Crystal & Method & Remark & Activation energy relative to the separately adsorbed reactants [eV] \\
\hline
conversion of surface-bound cyclo[CH(O)CH$_{2}$CH$_{2}$CHCHCH] to cyclo[CH(O)CH$_{2}$CHCHCHCH] by O adatoms, with OH* as co-product, on Ru(10-15) & optB88-vdW//rev-vdW-DF2 & the same calculation in rev-vdW-DF2 missed its lab check & 1.47 \\